compound	space group	functional	c33 [GPa]	c44 [GPa]	Voigt-Reuss-Hill Poisson ratio ν_VRH	speed of sound (longitudinal, polycrystalline) [km s⁻¹]	isotropic aggregate V_S [km s⁻¹]	Debye temperature from elastic constants [K]
SnHg2STe2	P3m1	r²SCAN	46.06	14.11	0.344	2.706	1.318	137.8